{"compound": "AgI2Cl4", "space_group": "Imm2", "method": "r²SCAN+rVV10", "Js [T]": 0.007, "spin polarisation at the Fermi level [%]": -46}
{"compound": "cobalt silicide Co5Si", "space_group": "Cmmm", "method": "r2SCAN", "Js [T]": 1.52, "spin polarisation at the Fermi level [%]": -59}
{"compound": "PuNBr", "space_group": "P4/nmm", "method": "r²SCAN+rVV10", "Js [T]": 0.77}
{"compound": "RbNaNpBr6", "space_group": "P-31c", "method": "r²SCAN+rVV10", "Js [T]": 0.10}
{"compound": "strontium silver gold bromide SrAg2AuBr8", "space_group": "P2/m", "method": "r²SCAN+rVV10", "Js [T]": 0.032, "spin polarisation at the Fermi level [%]": -55}
{"compound": "intermetallic CrRu6Ga5", "space_group": "Cmmm", "method": "r2SCAN", "Js [T]": 0.079, "spin polarisation at the Fermi level [%]": 31}
{"compound": "C22H30MnN12O8", "space_group": "P-1", "method": "r²SCAN+rVV10", "Js [T]": 0.089}
{"compound": "intermetallic Mn5Co4Ru", "space_group": "P4/mmm", "method": "r2SCAN", "Js [T]": 1.91, "spin polarisation at the Fermi level [%]": 76}
{"compound": "intermetallic CoNi2", "space_group": "Pm", "method": "r2SCAN", "Js [T]": 1.23, "spin polarisation at the Fermi level [%]": -76}
{"compound": "MgNi5P", "space_group": "P4/mmm", "method": "r2SCAN", "Js [T]": 0.031, "spin polarisation at the Fermi level [%]": -40}
{"compound": "rubidium sodium titanium bromide Rb2NaTiBr6", "space_group": "C2/m", "method": "r²SCAN+U+rVV10", "Js [T]": 0.037}
{"compound": "C20H20Cu5N6O14", "space_group": "P-1", "method": "r²SCAN+rVV10", "Js [T]": 0.019}